DFT results

PBEsol run on Ta_3 cluster on the hydroxylated (-111) surface of monoclinic HfO2 with 2.3 nm⁻² terminal OH and 2.3 nm⁻² bridging OH, lowest-energy motif found, surface reactions not excluded (remark: the same calculation in r2SCAN+rVV10 missed its lab check; may include a change of the surface itself; it reacts with the surface, and a lower structure may well be missing) finished: island binding energy per atom with respect to well-separated adatoms (> 0 if bound) = 1.87 eV
rev-vdW-DF2 run on Nb_4 cluster on a 1T-HfS2 monolayer, lowest-energy structure found, unreacted with the surface (remark: the same calculation in r2SCAN+rVV10 missed its lab check; rests on an intact structure that is metastable against reacting with the surface) finished: island binding energy per atom with respect to well-separated adatoms (> 0 if bound) = 0.32 eV, formation energy per atom with respect to bulk metal = 1.81 eV, ΔE of fission into supported clusters of size 2 and 2 = 1.41 eV
rev-vdW-DF2 run on a 4-atom Mn cluster on bare GaAs(110), lowest form found, unreacted with the surface (remark: the same calculation in r2SCAN+rVV10 missed its lab check; an atom lies within the surface; rests on an intact structure that is metastable against reacting with the surface; the flat form isn't level) finished: island binding energy per atom with respect to well-separated adatoms (> 0 if bound) = 0.43 eV, average energy per atom needed to remove all atoms of the cluster from the surface to vacuum as free atoms = 2.58 eV, ΔE of fission into supported clusters of size 2 and 2 = 0.64 eV
PBEsol run on Co2 cluster adsorbed on clean InP(110), lowest-energy motif found, surface reactions not excluded (remark: the same calculation in r2SCAN+rVV10 missed its lab check; an atom lies within the surface; it reacts with the surface, and a lower structure may well be missing) finished: island binding energy per atom with respect to well-separated adatoms (> 0 if bound) = 0.57 eV
PBEsol run on a 2-atom Al cluster on bare rutile TiO2(110), lowest form found, unreacted with the surface (remark: the same calculation in r2SCAN+rVV10 missed its lab check; an atom lies within the surface; the lowest form lies wholly beneath the top layer; the intact adatom is only metastable; the program warned about an electronic state; depends on the slab's thickness) finished: island binding energy per atom with respect to well-separated adatoms (> 0 if bound) = -0.16 eV, single-atom removal energy, referenced to an isolated adatom on the surface = -0.32 eV
rev-vdW-DF2 run on Pt_3 on single-layer MoTe2, lowest-energy structure found, unreacted with the surface (remark: the same calculation in r2SCAN+rVV10 missed its lab check) finished: island binding energy per atom with respect to well-separated adatoms (> 0 if bound) = 0.29 eV, single-atom removal energy, referenced to an isolated adatom on the surface = 0.89 eV, formation energy per atom with respect to bulk metal = 2.10 eV
r2SCAN+rVV10 run on 2-atom Co cluster on the bare m-WO3(001) surface, lowest-energy structure found, unreacted with the surface (remark: this method missed its lab check; may include a change of the surface itself; an atom lies within the surface) finished: island binding energy per atom with respect to well-separated adatoms (> 0 if bound) = -0.48 eV, single-atom removal energy, referenced to an isolated adatom on the surface = -0.95 eV
rev-vdW-DF2 run on 2-atom Sn cluster on the clean buckled-dimer Si(100)-p(2×2) surface, lowest-energy structure found, unreacted with the surface (remark: the same calculation in r2SCAN+rVV10 missed its lab check; may include a change of the surface itself) finished: island binding energy per atom with respect to well-separated adatoms (> 0 if bound) = 0.21 eV, single-atom removal energy, referenced to an isolated adatom on the surface = 0.43 eV